Simulation summary

| compound | case | theory | remark | result |
|---|---|---|---|---|
| hydroxylated α-Al2O3(0001), with 15.3 bridging OH per nm² | reaction O-H* + Zr(OMe)4 → O-Zr(OMe)3* + MeOH (first ligand exchange), 1.37 nm² cell | r2SCAN+rVV10 | not checked against measurements | E_ads before reaction (negative = bound) -2.08 eV; reaction energy from separated reactants to separated products -1.47 eV; reaction energy from separated reactants to separated products at the most favorable site found -1.57 eV; energy change on going from infinitely separated reactants to surface-bound products, before any desorb -2.33 eV; energy required to desorb the gaseous product 0.86 eV |
| Ru(EtCp)2 adsorbed on bare Si0.5Ge0.5(100), with buckled dimers (p(2×2)) | coverage 0.82 per nm², intact | r2SCAN+rVV10 | partly dissociated, with a bond stretched by over 18%; one random arrangement of the alloy | minimum Ru-Si distance between adsorbate Ru and surface Si 2.45 Å; largest change in d(Ru–C) from the free to the adsorbed molecule 2.428 Å; largest change in d(C–H) from the free to the adsorbed molecule 0.071 Å |
| Si(110), with one H on each top Si atom | etch step (*Si)(*SiH)Si(OH)2 + HF(g) → (*SiH)SiF(OH)2 + *SiH (HF breaking the Si-Si back bond; once the site has reacted with 1 H2O), 1.25 nm² cell | HSE06-D3(BJ)//r2SCAN+rVV10 with a CCSD(T) cluster correction | r2SCAN+rVV10 missed its lab check on barriers | activation energy from the adsorbed state 1.79 eV; relative TS energy (separated reactants = 0) 1.32 eV; reverse barrier height 3.37 eV |
| gaseous GeCl3(NHMe) | name: trichloro(methylamino)germane | binary-encounter-Bethe (BEB) theory on G0W0 levels//ωB97X-D3(BJ) | not checked against measurements | total electron impact ionisation cross-section at 100 eV 17.6 Å²; total electron impact ionisation cross-section at 200 eV 13.7 Å²; total electron impact ionisation cross-section at 500 eV 7.85 Å²; total electron impact ionisation cross-section at 1000 eV 4.71 Å² |